According to PET-OMat-S (machine-learned potential), the (10-10) facet of Au3Ag3Al2 [P-62m, #189] (thickness t = 6.3 Å) has a surface formation energy of 0.93 J m⁻².
According to GGA-PBEsol, Y2IrSi2 [P4/mbm, #127] has a lowest q = 0 optical phonon frequency ν_opt (minus sign if imaginary) of 27.84 cm-1.
According to GGA-PBEsol, Ag7Cu2 [P-3m1, #164] has a near-Fermi-level density of states (DOS, window half-width ≈ 0.2 eV) of 0.272 states/eV per atom.
At the HSE level, Y2FeCo3Si4 [P-4m2] shows a near-Fermi-level density of states (DOS, window half-width ≈ 0.4 eV) of 0.269 states/eV per atom.